Computed values

When Bi substituting for Si in β-SiC (charge state +1, free-carrier scattering neglected) is calculated with PBEsol (partly with r2SCAN force constants) + T-matrix and Boltzmann transport (remark: the same calculation in r2SCAN missed its lab check on dopants that give free carriers; the defect's scattering is probably a little low; rough, as it's largely extrapolated to long waves; from a small supercell, whose images affect the defect strongly), the lattice thermal conductivity at 300 K (1e21 defects/cm³) is 42.1 W/(m K).